Computed values

wurtzite AlN in P63mc, Li on Al's site next to Sc on Al's site, charge 0, spin 1, about Cs symmetry, nucleus: N with 2 Al at 1.83 Å, 1 Li at 1.96 Å and 1 Sc at 2.02 Å, 3.17 Å from the atom with the most spin / PBEsol on HSE06 geometries / isotropic part of the nitrogen-14 hyperfine tensor 4.70 MHz / ¹⁴N anisotropic hyperfine constant b (A∥ = a + 2b) 5.33 MHz / ¹⁴N quadrupole coupling constant e²qQ/h -1.54 MHz / net unpaired spin inside the atomic Voronoi polyhedron 0.255 electrons
h-boron nitride, N–vacancy complex (N_B–V_B), at the measured lattice, charge 0, spin 1/2, about Cs symmetry, nucleus: N with 2 B at 1.38 to 1.40 Å, 2.47 Å from the atom with the most spin / r2SCAN on HSE06 geometries (remark: in a test radical the isotropic part was over 25% off the all-electron value) / isotropic part of the nitrogen-14 hyperfine tensor 106 MHz / ¹⁴N anisotropic hyperfine constant b (A∥ = a + 2b) 19.3 MHz
gallium nitride, B–Zn complex (B_Ga–Zn_Ga), charge 0, spin 1/2, about C1 symmetry, nucleus: N with 3 Ga at 1.93 to 1.94 Å, with the most spin / PBEsol on HSE06 geometries / isotropic part of the nitrogen-14 hyperfine tensor 18.9 MHz / ¹⁴N anisotropic hyperfine constant b (A∥ = a + 2b) 27.3 MHz / ¹⁴N quadrupole coupling constant e²qQ/h 2.64 MHz / net unpaired spin inside the atomic Voronoi polyhedron 0.601 electrons